SrPt2Zn2 in I4/mmm / DFT-r2SCAN / reflectance at a wavelength of 450 nm 53 % / reflectance at a wavelength of 550 nm 50 % / reflectance at a wavelength of 633 nm 49 % / reflectance at a wavelength of 650 nm 48 %
Sc6C2NS2 in C2/m / DFT-r2SCAN / reflectance at a wavelength of 450 nm 32 % / reflectance at a wavelength of 550 nm 36 % / reflectance at a wavelength of 633 nm 33 % / reflectance at a wavelength of 650 nm 32 %
La4BiTe2Se in P2/m / r2SCAN+rVV10 / reflectance at a wavelength of 450 nm 27 % / reflectance at a wavelength of 550 nm 26 % / reflectance at a wavelength of 633 nm 22 % / reflectance at a wavelength of 650 nm 21 %
Cu2SnS3 in Cc / DFT-r2SCAN / reflectance at a wavelength of 450 nm 27 % / reflectance at a wavelength of 550 nm 24 % / reflectance at a wavelength of 633 nm 28 % / reflectance at a wavelength of 650 nm 28 %
K2GdIrO6 in Fm-3m / DFT-r2SCAN / reflectance at a wavelength of 450 nm 35 % / reflectance at a wavelength of 550 nm 40 % / reflectance at a wavelength of 633 nm 32 % / reflectance at a wavelength of 650 nm 32 %
BaCu2As2 in P4/nmm / DFT-r2SCAN / reflectance at a wavelength of 450 nm 39 % / reflectance at a wavelength of 550 nm 28 % / reflectance at a wavelength of 633 nm 30 % / reflectance at a wavelength of 650 nm 33 %
Ir3Te4Se2 in C2/m / DFT-r2SCAN / reflectance at a wavelength of 450 nm 49 % / reflectance at a wavelength of 550 nm 46 % / reflectance at a wavelength of 633 nm 44 % / reflectance at a wavelength of 650 nm 43 %
Y2C2F in C2/c / DFT-r2SCAN / reflectance at a wavelength of 450 nm 31 % / reflectance at a wavelength of 550 nm 33 % / reflectance at a wavelength of 633 nm 30 % / reflectance at a wavelength of 650 nm 30 %
Nb2P in Pnma / DFT-r2SCAN / reflectance at a wavelength of 450 nm 53 % / reflectance at a wavelength of 550 nm 56 % / reflectance at a wavelength of 633 nm 55 % / reflectance at a wavelength of 650 nm 56 %
MgHf3N in Cmcm / DFT-r2SCAN / reflectance at a wavelength of 450 nm 47 % / reflectance at a wavelength of 550 nm 51 % / reflectance at a wavelength of 633 nm 51 % / reflectance at a wavelength of 650 nm 51 %
La5PTe5 in C2/m / r2SCAN+rVV10 / reflectance at a wavelength of 450 nm 29 % / reflectance at a wavelength of 550 nm 25 % / reflectance at a wavelength of 633 nm 24 % / reflectance at a wavelength of 650 nm 22 %
MnCu7 in Fm-3m / DFT-r2SCAN / reflectance at a wavelength of 450 nm 60 % / reflectance at a wavelength of 550 nm 66 % / reflectance at a wavelength of 633 nm 65 % / reflectance at a wavelength of 650 nm 66 %